When Zn2Ge3O8 (space group P4332) is calculated with strained cells' levels (r2SCAN, without spin-orbit coupling), the deformation potential Ξ of the conduction band is 7.6 eV.
When ZnSiAsP (space group I212121) is calculated with strained cells' levels (r2SCAN, without spin-orbit coupling), the deformation potential Ξ of the conduction band is 1.8 eV.
When ScVO2(SeO3)2 (space group P21/c) is calculated with strained cells' levels (r2SCAN, without spin-orbit coupling), the deformation potential Ξ of the conduction band is 0.8 eV.
When Ag2MgSiSe4 (space group Pc) (temperature: 600, bands: hse06, carriers: electrons, doping: 19) is calculated with strained cells' levels (r2SCAN, without spin-orbit coupling), the deformation potential Ξ of the conduction band is 4.4 eV.
When Zn2SiTe4 (space group I-42m) is calculated with strained cells' levels (r2SCAN, without spin-orbit coupling), the deformation potential Ξ of the conduction band is 0.9 eV.
When NaCd4P3 (space group R-3m) is calculated with strained cells' levels (r2SCAN, without spin-orbit coupling), the deformation potential Ξ of the conduction band is 3.9 eV.
When Al2MoO6 (space group P42/mnm) is calculated with strained cells' levels (r2SCAN, without spin-orbit coupling), the deformation potential Ξ of the conduction band is 2.7 eV.
We ran strained cells' levels (r2SCAN, without spin-orbit coupling) on YSc3S6 (space group P21/m) and found that its deformation potential Ξ of the conduction band is 3.1 eV.